Within r2SCAN, LaRhO3 in Pnma (species: H2O O2) is found to have an energy given off on taking up H2O of 0.87 eV per molecule, a mass that the first step takes up as H2O of 12.4 %, an energy given off on taking up O2 of 1.53 eV per molecule and a mass that the first step takes up as O2 of 3.7 %.